DFT results

## Nb6HfBaK3Rb3O21 in P1
r²SCAN results
bulk modulus: 121 GPa